orthorhombic LuMn₂ (#63) / r²SCAN / computed band gap: 0.00 eV
orthorhombic K₂PdTe₂ (#71) / HSE06 with spin-orbit coupling / computed band gap: 0.72 eV
rhombohedral Na₄CrSe₂Br₃ (#166) / r²SCAN+rVV10 / computed band gap: 1.17 eV
orthorhombic PbBiOSF (#62) / HSE / computed band gap: 1.94 eV
triclinic K₂Au₂SnS₄ (#2) / r²SCAN+rVV10 / computed band gap: 2.01 eV; vs measured: band gap = 2.78 eV
tetragonal PdF₄ (#88) / HSE / computed band gap: 0.94 eV
Na3Co(BO3)2 (P-1) / HSE / computed band gap: 2.52 eV
tetragonal Li₂MgZnP₂ (#115) / r²SCANh / computed band gap: 2.18 eV